DFT results

According to r2SCAN+D3(BJ), monoclinic YAlCl₆ (space group C2) (+2% biaxial strain in the (001) plane) (remark: doubtful) has a harmonic mean of the directional hole effective masses of 1.764 m_e.
According to GGA-PBEsol, orthorhombic TaAu (space group Cmme) (remark: without LO-TO splitting) has a maximum zone-center phonon frequency (no LO-TO splitting) of 185 cm-1.
At the r²SCAN level, Nb4SiC3 (space group P63/mmc) shows a density of 7.193 g/cm^3, an average nearest-neighbor distance of 2.270 Å, a unit cell dimension a of 3.189 Å, a c of 22.84 Å and a ⟨d⟩ from the Si site to its 12 NNs of 2.931 Å.
According to SevenNet-l3i5 (machine-learned potential), orthorhombic W₅Ni (space group Cmmm) has a lowest zone-center optical phonon frequency (negative if imaginary) of 47.20 cm-1.
According to r²SCAN, rhombohedral HgZn₃S₃Te (space group R3m) has a unit cell dimension a of 3.981 Å, a c of 40.30 Å, a density of 5.589 g/cm^3 and an average nearest-neighbor distance of 2.411 Å.
According to MS-B86bl, monoclinic PtCu₆Al₇ (space group P2/m) has an atomic volume of 13.3 Å3/atom.
According to LDA, tetragonal BaSrMg₂Si₂ (space group P4mm) (-3.6% uniaxial strain along [100]) has an atomic volume of 25.2 Å3/atom.
According to MS-B86bl, tetragonal Au₄Cu₃Zn (space group I4/mmm) has a formation energy per atom of -0.13 eV/atom.
At the r²SCAN level, chalcopyrite AgAlTe₂ (+3% biaxial strain in the (100) plane) shows a harmonic mean of the directional hole effective masses of 0.299 m_e, an energy difference ΔE with respect to the unstrained lattice of 8.699 meV atom⁻¹ and a mean in-plane stress σ_∥ (positive = tensile) of 1.488 GPa.
At the optB88-vdW level, tetragonal RbGeO (space group I4/mmm) shows a computed band gap E_g of 0.00 eV.
At the r²SCAN level, monoclinic MgGa₂HfN₄ (space group P2/m) shows a computed smallest direct gap of 2.089 eV.
According to DD-PBE0, monoclinic C₁₈H₁₀Se₂ (space group P2₁/c) has a computed band gap E_g of 3.66 eV.
At the LDA level, rhombohedral CdAl₄Sb₄Se (space group R3m) shows a harmonic mean of the directional hole effective masses of 0.182 m_e.
At the N12 level, orthorhombic PdNiCuSn (space group Pmmm) shows a formation energy per atom of -0.35 eV/atom.
At the HSE03 level, tetragonal TiNb₄C₄ (space group I4/m) (-2% uniaxial strain along [110]) shows a computed band gap E_g of 0.00 eV.
According to r²SCAN, cubic V₇Co (space group Im3̄m) has a unit cell dimension a of 5.876 Å, a density of 6.802 g/cm^3 and an average nearest-neighbor distance of 2.544 Å.
At the DD-RSH-CAM level, rhombohedral KNbO3 (space group R3m) shows a computed band gap E_g of 4.99 eV.
According to TASK, rhombohedral Be₂Zn₃S₅ (space group R3m) (at 10 GPa) has a computed smallest direct gap of 4.837 eV.
At the r²SCAN level, V12GeAs3 (space group Fm-3) shows an atomic volume of 13.1 Å3/atom.
According to PBEsol+SOC, SmCoGe (space group P4/nmm) has a computed band gap E_g of 0.00 eV.
At the HSE06 level, Sr2WTiO6 (space group C2/m) shows a lowest zone-center optical phonon frequency (negative if imaginary) of 71.90 cm-1.
According to PET-OMat-S (machine-learned potential), tetragonal Hf₂Si (space group I4/mcm) (+1.5% uniaxial strain along [100]) has an energy difference ΔE with respect to the unstrained lattice of 2.333 meV atom⁻¹ and a uniaxial stress σ (positive in tension) of 2.729 GPa.
At the GFN1-xTB (tight binding) level, Pb5SnSe6 (space group P-3m1) shows an atomic volume of 25.3 Å3/atom.
At the PBEsol+DMFT level, tetragonal Sc₂CoGa (space group P4/mmm) shows a maximum PM-phase persistent d-shell moment of 0.452 μB, an instantaneous d-shell moment (maximum over sites) of 1.493 μB and an effective mass enhancement of 1.585.